First-principles data

Q: What does r²SCAN give for orthorhombic AlAs$_3$In$_4$Sb$_2$ (space group Imm2)?
A: The V/N is 29.9 Å³/atom.

Q: What does GGA-PBEsol give for tetragonal Mn$_3$Pd$_5$ intermetallic (space group P4/mmm) (without spin polarization)?
A: The V/N is 13.0 Å³/atom.

Task: estimate the GGA-PBEsol result for monoclinic Nb$_3$Cu$_2$Al$_4$ intermetallic (space group C2/m).
Answer: V/N 15.2 Å³/atom

Q: What does GGA-PBEsol give for trigonal BaO$_8$S$_2$Zn (space group P$\bar{3}$)?
A: The V/N is 13.2 Å³/atom.